Computed values

We ran r²SCAN on Ni$_4$Ti$_3$Sb$_4$ in I$\bar{4}$2m, tetragonal and found that its linear pressure coefficient of E$_g$ is 0.9 meV/GPa, its calculated volume deformation potential of the band gap a$_V$ is -0.11 eV, its calculated direct-gap volume deformation potential a$_V$ is -1.13 eV and its bulk modulus (K) is 125 GPa. We ran r²SCAN on Pb4ZrTi3O12 in I4mm and found that its linear pressure coefficient of E$_g$ is -25.5 meV/GPa, its calculated volume deformation potential of the band gap a$_V$ is 1.36 eV and its bulk modulus (K) is 53.4 GPa. We ran r²SCAN on RuAg$_6$F$_{12}$ in R$\bar{3}$, rhombohedral and found that its linear pressure coefficient of E$_g$ is 2.2 meV/GPa, its calculated volume deformation potential of the band gap a$_V$ is -0.11 eV, its calculated direct-gap volume deformation potential a$_V$ is -0.21 eV, its fractional change in magnetic moment per fractional change in volume is 0.39 and its bulk modulus (K) is 48.9 GPa. When BiLa$_3$Te$_3$ in R$\bar{3}$, rhombohedral is calculated with r²SCAN+rVV10, the linear pressure coefficient of E$_g$ is -33.1 meV/GPa, the calculated volume deformation potential of the band gap a$_V$ is 1.45 eV, the calculated direct-gap volume deformation potential a$_V$ is 1.65 eV and the bulk modulus (K) is 43.8 GPa. We ran r²SCAN on BaCu4S3 in Cmcm and found that its linear pressure coefficient of E$_g$ is -36.6 meV/GPa, its calculated volume deformation potential of the band gap a$_V$ is 2.48 eV, its calculated direct-gap volume deformation potential a$_V$ is 1.28 eV and its bulk modulus (K) is 67.7 GPa. When Cs3Fe2Br9 in P63/mmc is calculated with r²SCAN+U+rVV10, the linear pressure coefficient of E$_g$ is -41.2 meV/GPa, the calculated volume deformation potential of the band gap a$_V$ is 0.65 eV, the calculated direct-gap volume deformation potential a$_V$ is 0.58 eV, the fractional change in magnetic moment per fractional change in volume is 0.05 and the bulk modulus (K) is 15.9 GPa. When CsCd(NO2)3 in R3 is calculated with r²SCAN, the linear pressure coefficient of E$_g$ is -40.0 meV/GPa, the calculated volume deformation potential of the band gap a$_V$ is 1.40 eV, the calculated direct-gap volume deformation potential a$_V$ is 1.45 eV and the bulk modulus (K) is 35.0 GPa. We ran r²SCAN on BaLaCuO4 in I4mm and found that its linear pressure coefficient of E$_g$ is 13.6 meV/GPa, its calculated volume deformation potential of the band gap a$_V$ is -1.68 eV, its calculated direct-gap volume deformation potential a$_V$ is -1.68 eV, its fractional change in magnetic moment per fractional change in volume is 0.28 and its bulk modulus (K) is 123 GPa.